First-principles data

| crystal | space group | system | method | result | measured |
|---|---|---|---|---|---|
| tetragonal MgPt2Al | P4/mmm, tetragonal | - | r²SCAN | calculated density 12.24 g cm⁻³; ΔE vs. competing phases -2 meV per atom; E_coh 5.19 eV/atom; electronic DOS g(EF) 0.24 per eV per atom | - |
| CaGeN2 | I-42d | - | r²SCAN | calculated density 4.45 g cm⁻³; ΔE vs. competing phases 7 meV per atom; E_coh 4.68 eV/atom | - |
| monoclinic Sr3Zr4Sn(AsO4)8 | C2, monoclinic | spin-unpolarized | r2SCANh | calculated density 4.30 g cm⁻³ | - |
| Sr7Zr(BO3)6 | R-3 | - | r²SCAN | calculated density 4.11 g cm⁻³; ΔE vs. competing phases -1 meV per atom; E_coh 6.45 eV/atom | - |
| cubic Sc32N31 | Pm-3m, cubic | spin-unpolarized | r²SCAN | calculated density 4.27 g cm⁻³; E_coh 6.56 eV/atom; electronic DOS g(EF) 0.06 per eV per atom | - |
| tetragonal BiAsO4 | I41/a, tetragonal | - | r²SCAN | calculated density 7.60 g cm⁻³; ΔE vs. competing phases -136 meV per atom; E_coh 4.18 eV/atom | density = 7.64 g/cm³ (tetrarooseveltite, scheelite type, from X-ray cell) |
| CeOs4Sb12 | Im-3 | no spin | r²SCAN | calculated density 9.61 g cm⁻³; E_coh 4.17 eV/atom; electronic DOS g(EF) 0.121 per eV per atom | - |
| orthorhombic La2Co2Ga | Immm, orthorhombic | - | r²SCAN | calculated density 7.30 g cm⁻³; ΔE vs. competing phases 112 meV per atom; E_coh 4.23 eV/atom; electronic DOS g(EF) 0.59 per eV per atom | - |
| Sb4S3 | R-3m | - | r2SCAN+rVV10 | calculated density 5.24 g cm⁻³; ΔE vs. competing phases 76 meV per atom; E_coh 3.07 eV/atom; electronic DOS g(EF) 0.03 per eV per atom | - |
| rhombohedral Nb3Cr8Al | R3m, rhombohedral | - | r²SCAN | calculated density 7.42 g cm⁻³; ΔE vs. competing phases 193 meV per atom; E_coh 4.11 eV/atom; electronic DOS g(EF) 0.55 per eV per atom | - |
| hexagonal InAl3Te4 | P63mc, hexagonal | - | r²SCAN | calculated density 4.34 g cm⁻³; ΔE vs. competing phases 10 meV per atom; E_coh 3.25 eV/atom | - |
| rhombohedral PdAu6 | R-3m, rhombohedral | - | GGA-PBEsol | calculated density 18.31 g cm⁻³; ΔE vs. competing phases 30 meV per atom; electronic DOS g(EF) 0.31 per eV per atom | - |
| triclinic CdBiSb | P1, triclinic | - | r2SCAN+rVV10 | calculated density 8.49 g cm⁻³; ΔE vs. competing phases 116 meV per atom; E_coh 2.16 eV/atom; electronic DOS g(EF) 0.37 per eV per atom | - |
| tetragonal AgAlGeSe4 | I-4, tetragonal | - | r²SCAN | calculated density 4.88 g cm⁻³; ΔE vs. competing phases -1 meV per atom; E_coh 3.48 eV/atom | - |
| monoclinic AgAu4Sn | C2/m, monoclinic | - | r²SCAN | calculated density 15.28 g cm⁻³; ΔE vs. competing phases 53 meV per atom; E_coh 3.33 eV/atom; electronic DOS g(EF) 0.25 per eV per atom | - |
| AuSi29N40 | P1 | - | r²SCAN | calculated density 3.55 g cm⁻³; ΔE vs. competing phases 107 meV per atom; E_coh 5.85 eV/atom | - |